Simulation summary

At the DFT-r2SCAN level, La$_2$Rh$_3$AlSi$_4$ (space group P$\bar{4}$m2, no. 115) shows a minimum rhodium–silicon bond distance d$_{min}$ of 2.42 angstrom, a minimum aluminum–silicon bond distance d$_{min}$ of 2.55 angstrom and a minimum lanthanum–silicon bond distance d$_{min}$ of 3.19 angstrom. At the r²SCAN+rVV10 level, BaTe$_2$F$_{10}$ (space group C2/c, no. 15) shows an average Bader volume of Ba of 22.9 Å³, an average Bader volume of Te of 15.1 Å³ and an average Bader volume of F of 13.8 Å³.